Calculated properties

reaction Cu(Cp)* + O* → Cu(cyclo[CCHCHCHCH])* + OH* on Cu(111) by r2SCAN+rVV10//rev-vdW-DF2 (remark: the same calculation in rev-vdW-DF2 missed its lab check) → activation barrier from reactants adsorbed at infinite separation 1.07 eV
Ge(100)-p(2×2) (clean, buckled dimers), C atom (bonded to 3 H and C; one of 4 alike) of intact adsorbed Si(OEt)4, areal coverage of 0.78 per square nanometer by r2SCAN on r2SCAN+rVV10 geometries → initial-state Bader charge of C (no core hole) -0.03 e, atoms-in-molecules (AIM) charge on C with the core vacancy present and its charge counted -1.14 e, screening electrons gained by the adsorbate with the core hole (Bader count, which overstates charge transfer) 0.10, spread of the C 1s initial-state shifts across like atoms (highest minus lowest) 0.18 eV